Computed values

AM05 gives a neutral Mn vacancy in AlB2-type MnB2 [P6/mmm] (24-atom cell) a DOS within ~0.4 eV of EF of 0.336 states/eV per atom, a spin polarization around the Fermi energy of 18.32 %, a total magnetic moment per cell of 3.721 Bohr magnetons and a max. atomic spin moment ms of 2.232 Bohr magnetons.
r2SCAN gives CoNiSi₄ [P4/mmm] ((001) biaxial strain, ε∥ = -2%) a DOS within ~0.4 eV of EF of 0.172 states/eV per atom.
r2SCAN predicts that As substituting for P (next to 4 Ir, 2 Ru and 3 Sc) in Sc3RuIr2P3 [Amm2] (16.7% As) has a DOS within ~0.4 eV of EF of 0.417 states/eV per atom.
PBE+D3 gives a neutral missing Ca atom in CaSb₂ [Cmcm] (30 atoms/cell) a DOS within ~0.4 eV of EF of 0.368 states/eV per atom.